Task: estimate the PBEsol on HSE06 geometries result for the boron-silicon pair (B_{C}–Si_{C}) in C (Fd-3m) (charge 0, spin 1/2, about C3v symmetry, nucleus: C with 4 C at 1.53 to 1.55 Å, 4.2 Å from the atom with the most spin, mean of 3 alike).
Answer: ¹³C Fermi contact term a 4.08 MHz, dipolar ¹³C hyperfine coupling constant T (A∥ = a_iso + 2T) 2.32 MHz and spin-up minus spin-down electron count in the atom's Voronoi cell 0.015 electrons

Q: What does r²SCAN on HSE06 geometries give for a rhodium-on-silicon substitution (Rh_{Si}) in 3C-CSi (3C polytype, charge -1, spin 1, about Cs symmetry, nucleus: C with 3 Si at 1.84 to 1.87 Å and 1 Rh at 2.02 Å, 2.02 Å from the atom with the most spin, the lower in isotropic coupling's size of 2 such) (remark: the ground state is unsure; in a test radical the isotropic part was over 25% off the all-electron value)?
A: The ¹³C Fermi contact term a is 3.62 MHz and the dipolar ¹³C hyperfine coupling constant T (A∥ = a_iso + 2T) is 4.12 MHz.